{"compound": "Ge2PbSn", "space_group": "Cc, #9", "method": "SevenNet-0 (machine-learned potential)", "bulk modulus B [GPa]": 42}
{"compound": "Ni3Ti", "space_group": "I4/mmm, #139", "method": "PET-OMat-S (machine-learned potential)", "bulk modulus B [GPa]": 186}